Calculated properties

formula  system  theory  remark  result
hydroxylated monoclinic HfO2 (001) slab, 7.6 bridging OH per nm²  etch step *Hf + *OH + HF(g) + NH3(g) → *Hf-F + H2O(g) + NH3(g) (HF turning OH into H2O, with NH3 as the proton's relay), 1.06 nm² cell  RPBE//r²SCAN+rVV10  not checked against measurements; a barrierless path may exist; a better way to the gas may need less; a higher saddle may lie on the way; the saddle covers only a later part of the step  Ea,overall (largest rise from any state to a later one, incl. desorption) 0.89 eV
H-Ge(100) surface (2×1, 1 H on each dimer atom)  etch step (*Ge)2(*GeH)Ge• + CF3I(g) → (*Ge)2(*GeH)GeI + CF3(g) (the dangling bond taking I from CF3I), 1.28 nm² cell  HSE06-D3(BJ)//r²SCAN+rVV10  this method missed its lab check on barriers; no saddle was found; semilocal DFT tends to lower or remove radicals' barriers; the barrier from the intact adsorbed state is unknown  effective activation energy Ea,eff (largest rise from any state to any subsequent state, desorption included) 0.11 eV
outdiffusion of atomic fluorine at the aluminum/ruthenium-terminated RuAl(110) surface  the most weakly bound atom of an adsorbed layer of 5.3 F atoms/nm² (4 per cell), with the others left on the surface, from its most stable site up to 2.15 Å deep to that on the surface  BEEF-vdW on rescaled rev-vdW-DF2 geometries  not checked against measurements  overall activation energy (no ZPE) 0.00 eV
a-InGaZnO4 with 6.9 OH/nm²  reaction O-H* + O-SiH2(NEt2)* → (O)2SiH2* + HNEt2 (later ligand exchange; following O-H* + SiH2(NEt2)2 → O-SiH2(NEt2)* + HNEt2; the grafted Si is bonded to one O of the surface), 1.16 nm² cell  ωB97M-V//r²SCAN+rVV10  r2SCAN+rVV10 missed its lab check on barriers; may be largely strain; one patch of a glass that a learned potential made; the path ends above the lowest product, and the step's own rise may be far lower  Ea,overall incl. desorption (largest energy increase from any state to a later one) 1.65 eV
OH-covered bixbyite Y2O3(111), bridging OH site density 3.1 per nm²  reaction O-H* + TiCl4 → O-TiCl3* + HCl (first ligand exchange), 1.94 nm² cell  HSE06-D3(BJ)//r²SCAN+rVV10  r2SCAN+rVV10 missed its lab check on barriers; a lower path may exist; other bonds change too  Ea,overall incl. desorption (largest energy increase from any state to a later one) 1.15 eV
migration of the H atom deeper into PtSi at its Si-terminated (011) surface  axes b < a < c, the most weakly bound atom of an adsorbed layer of 10.1 H atoms/nm² (8 per cell), with the others left on the surface, from its most stable site on the surface to that up to 2.37 Å deep  r²SCAN+rVV10 on rescaled rev-vdW-DF2 geometries  not checked against measurements; metastable, as a structure with two adatoms bonded lies lower  overall activation energy (no ZPE) 1.50 eV
hydroxylated h-La2O3(0001) with 10.0 OH/nm²  reaction O-H* + O-Zr(C5H5)(NMe2)2* → (O)2Zr(C5H5)(NMe2)* + HNMe2 (later ligand exchange; following O-H* + ZrCp(NMe2)3 → O-Zr(C5H5)(NMe2)2* + HNMe2; the grafted Zr is bonded to one O and one OH of the surface), 1.20 nm² cell  RPBE//r²SCAN+rVV10  r2SCAN+rVV10 missed its lab check on barriers; may be largely strain; other bonds change too; the path ends above the lowest product, and the step's own rise may be far lower  Ea,overall incl. desorption (largest energy increase from any state to a later one) 0.46 eV
α-quartz SiO2(10-10) with 7.6 vicinal silanols per nm²  etch step (*O)3Si(OH) + HF(g) + HF(g) → (*O)2SiF(OH) + *OH + HF(g) (HF breaking the Si-O back bond, with a second HF as the proton's relay), 1.31 nm² cell  RPBE//r²SCAN+rVV10  r2SCAN+rVV10 missed its lab check on barriers; a better way to the gas may need less  effective activation energy Ea,eff (largest rise from any state to any subsequent state, desorption included) 2.81 eV
outward diffusion of C at the Si/Ti-terminated TiSi(210) surface  axes b < c < a, 1.0 C atoms/nm², from its most stable site 2.15 to 4.3 Å deep to that up to 2.15 Å deep  RPBE on rescaled rev-vdW-DF2 geometries  not checked against measurements  overall activation energy (no ZPE) 1.36 eV
inward hopping of F at the Mo (100) facet  the most weakly bound atom of an adsorbed layer of 10.1 F atoms/nm² (8 per cell), with the others left on the surface, from its most stable site on the surface to that up to 2.15 Å deep  BEEF-vdW on rescaled rev-vdW-DF2 geometries  not checked against measurements; a lower route may have been missed; the saddle leads to a state with another adatom moved  overall activation energy (no ZPE) 4.24 eV
outward hopping of S at the Si termination of IrSi(011)  axes b < a < c, 1.3 S atoms/nm², from its most stable site up to 2.15 Å deep to that on the surface  rev-vdW-DF2  not checked against measurements; metastable, as a structure with a displaced host atom lies over 1 eV lower; a whole plane shifted sideways, so it may depend on the slab's size; a lower route may have been missed; the saddle leads to a state with a displaced host atom  overall activation energy (no ZPE) 0.43 eV; barrier zero-point correction ΔZPE -0.03 eV; pre-exponential factor k0 of the rate coefficient at 300 °C 9.8e+12 s⁻¹
LaF3(0001)  ligand transfer F* + AlCl(CH3)2 → Cl* + AlF(CH3)2, which hands Cl to a top La atom (originally bonded to 9 F; already with 1 Cl in place of as many F), 1.33 nm² cell  r²SCAN+rVV10  this method missed its lab check on barriers; a higher saddle may lie on the way; a lower path may exist; a more strongly bound state lies off this path; other bonds change too; the ligand ends on another atom; the products lie above the transition state; the saddle covers only part of the step; the saddle may be that of another motion  Ea,overall (largest rise from any state to a later one, incl. desorption) 1.50 eV
hydroxylated (001) surface of anatase TiO2, bearing 4.7 terminal OH groups per square nanometre  reaction O-H* + O-Ti(OMe)3* → (O)2Ti(OMe)2* + MeOH (later ligand exchange; following O-H* + Ti(OMe)4 → O-Ti(OMe)3* + MeOH; the grafted Ti is bonded to one O and one OH of the surface), 1.28 nm² cell  HSE06-D3(BJ)//r²SCAN+rVV10  r2SCAN+rVV10 missed its lab check on barriers; may be largely strain; other bonds change too  Ea,overall incl. desorption (largest energy increase from any state to a later one) 1.23 eV
outward diffusion of N at the ferromagnetic Ni(111) surface  2.1 N atoms/nm², from its most stable site 2.15 to 4.3 Å deep to that up to 2.15 Å deep  RPBE on rescaled rev-vdW-DF2 geometries  the same calculation in rev-vdW-DF2 missed its lab check  overall activation energy (no ZPE) 1.49 eV
clean AlN(10-10)  etch step *NH2 + *NH → *N + NH3(g) (NH3 forming from NH2 and a neighbouring NH; once the site has reacted with 3 HBr), 0.93 nm² cell  RPBE//r²SCAN+rVV10  not checked against measurements; a better way to the gas may need less; the initial surface may have a lower form  effective activation energy Ea,eff (largest rise from any state to any subsequent state, desorption included) 3.28 eV
hydroxylated β-Ga2O3(010) with a terminal-OH coverage of 5.8 per nm² and a bridging-OH coverage of 5.8 per nm²  reaction O-H* + Ta(NMe2)5 → O-Ta(NMe2)4* + HNMe2 (first ligand exchange), 1.37 nm² cell  RPBE//r²SCAN+rVV10  r2SCAN+rVV10 missed its lab check on barriers; other bonds change too; the path ends above the lowest product, and the step's own rise may be far lower  Ea,overall incl. desorption (largest energy increase from any state to a later one) 1.86 eV